First-principles data

In$_{4}$ZnS$_{3}$ [P2/c, No. 13] by PET-OMAD-S (machine-learned potential) -> volume 21.8 Å³/atom
TiCu$_{2}$ [Cmcm, No. 63], +1.5% [001] uniaxial strain by r²SCAN -> volume 13.2 Å³/atom
AgAu$_{2}$InBi$_{2}$ [P$\bar{4}$m2, No. 115] by SevenNet-0 (machine-learned potential) -> volume 26.6 Å³/atom
La$_{2}$WO$_{6}$ [C2/m, No. 12] by r²SCAN (remark: doubtful: it includes the strain energy of another functional's geometry) -> heat of formation -3.28 eV atom⁻¹; vs observed: La2WO6 (phase not stated): formation enthalpy = -2807 kJ/mol
Zr$_{2}$PtS$_{6}$ [P$\bar{3}$1m, No. 162], +2% equibiaxial strain in (0001) by HSE06+D3 -> lowest photon energy hν with α ≥ 10 μm⁻¹ 2.405 eV, reflectance (589 nm) 30.16 %, refractive index at a wavelength of 589 nm 3.436, optical constant k at λ = 589 nm 0.006, refractive index at a wavelength of 193 nm 1.957, optical constant k at λ = 193 nm 1.812
Pt$_{2}$Ni$_{3}$ [I4/mmm, No. 139] by GGA-PBEsol -> C$_{13}$ 201.9 GPa, C$_{33}$ 293.2 GPa, C$_{44}$ 143.1 GPa, maximum local spin moment 0.705 μ_B, Poisson's ratio from the Hill-averaged bulk and shear moduli 0.315, longitudinal sound speed in the polycrystalline material 5.042 km/s
PbSbF$_{5}$ [Cc, No. 9] by rev-vdW-DF2 -> volume 15.8 Å³/atom
vacancy-ordered double perovskite Rb2SeBr6 [Fm-3m] by PET-MAD-S 1.6 (machine-learned potential) -> volume 33.5 Å³/atom
Ca4Pt4AlCd [Pmmm] by r²SCAN (remark: doubtful) -> electronic density of states near the Fermi level (within about 0.2 eV) 0.340 states/eV per atom
SnGeTe$_{3}$ [P$\bar{3}$1m, No. 162], -3% biaxial strain in (0001), no Poisson relaxation by rev-vdW-DF2 -> electronic density of states near the Fermi level (within about 0.2 eV) 0.332 states/eV per atom, energy relative to the unstrained structure 15.32 meV/atom, mean in-plane normal stress in the tension-positive convention -2.757 GPa
Zr2PdMn3Al2 [P3m1], +1.6% biaxial strain in the (10-10) plane, other dimensions held by HSE06 -> net magnetic moment μ 1.29 μB per atom
Ta4Hf5 [P-3m1] by HSE12s -> electronic density of states near the Fermi level (within about 0.2 eV) 0.964 states/eV per atom
NaBa2O6At [Fm-3m], -3.6% uniaxial strain along [001], other dimensions held by mBJ -> calculated E$_{gap}$ 2.92 eV
Mn4CdGaC2 [P-6m2] by MACE-MPA-0 (machine-learned potential) -> C$_{44}$ 54.72 GPa, Poisson's ratio from the Hill-averaged bulk and shear moduli 0.229, longitudinal sound speed in the polycrystalline material 5.129 km/s, polycrystalline transverse sound velocity 3.042 km/s, θ$_{D}$ from elastic constants 439.3 K
anti-rutile dititanium nitride, sheared by +1.5% between the [110] and [001] axes by r2SCAN-L -> electronic density of states near the Fermi level (within about 0.2 eV) 0.480 states/eV per atom
HfCrNb$_{2}$C$_{4}$ [C2/m, No. 12], antiferromagnetic order between adjacent (001) planes by r²SCAN (remark: doubtful: it includes the strain energy of another functional's geometry) -> energy referenced to the state obtained from a ferromagnetic (FM) initial guess 72.93 meV per Cr atom
In$_{2}$TiF$_{6}$ [P$\bar{3}$m1, No. 164], +2.4% [1$\bar{1}$00] uniaxial strain by r²SCAN -> volume 16.0 Å³/atom
ZrSe3 [Cmcm], -3% biaxial strain in the (010) plane by LDA -> electronic density of states near the Fermi level (within about 0.2 eV) 0.129 states/eV per atom
VCo$_{3}$ [P6$_{3}$/mmc, No. 194], +3% biaxial strain in (0001), no Poisson relaxation by HSE06 -> electronic density of states near the Fermi level (within about 0.4 eV) 0.361 states/eV per atom
CdSnZn2O4 [P2/m] by MACE-MPA-0 (machine-learned potential) -> G$_{H}$ 27.82 GPa, E$_{Hill}$ 76.88 GPa, Poisson's ratio from the Hill-averaged bulk and shear moduli 0.382, longitudinal sound speed in the polycrystalline material 4.549 km/s, polycrystalline transverse sound velocity 1.990 km/s, θ$_{D}$ from elastic constants 287.6 K
ScAl$_{3}$P$_{4}$S$_{12}$Se$_{4}$ [P1, No. 1] by r²SCAN -> mass density 2.732 g/cm³, ⟨d$_{NN}$⟩ 2.118 Å, unit-cell parameter a 8.504 Å, lattice parameter b 8.554 Å, length of lattice vector c 9.916 Å, mean distance between the scandium site and the 4 closest atoms 2.542 Å
CsInBiH [P3m1], +2% biaxial strain in the (0001) plane by sX-LDA (remark: doubtful: the gap is so narrow that the bands may be crossed or inverted) -> calculated minimum direct band gap 0.045 eV
nickel indium sulfide [I$\bar{4}$, No. 82] by v2-sregTM -> net magnetic moment μ 0.29 μB per atom
Co$_{2}$NiAl$_{4}$ [R$\bar{3}$m, No. 166] by HSE06 -> C$_{33}$ 279.5 GPa, C$_{44}$ 100.8 GPa, Poisson's ratio from the Hill-averaged bulk and shear moduli 0.236, longitudinal sound speed in the polycrystalline material 7.482 km/s, polycrystalline transverse sound velocity 4.398 km/s, θ$_{D}$ from elastic constants 624.4 K